First-principles data

KLiTe (potassium lithium telluride) (P6₃/mmc) / r2SCAN+rVV10 / ε(0) 7.6
Cs₂SnF₆ (cesium hexafluorostannate) (P-3m1) / r2SCAN+rVV10 / ε(0) 5.8
KTaF₆ (potassium hexafluorotantalate) (Fm-3m) / DFT-PBEsol / ε(0) 3.7
Cs₃CoF₆ (cesium cobalt fluoride) (Fm-3m) / DFT (r2SCAN) / ε(0) 8.3
Ca₂SbBr (R-3m) / r2SCAN+rVV10 / ε(0) 14.3
Cs2GeF6 (P-3m1) / DFT (r2SCAN) / ε(0) 6.1
NaTaF₆ (sodium hexafluorotantalate) (Fm-3m) / DFT (r2SCAN) / ε(0) 3.8
Zn₃BeSe₄ (zinc beryllium selenide) (P-43m) / r2SCAN+rVV10 / ε(0) 8.9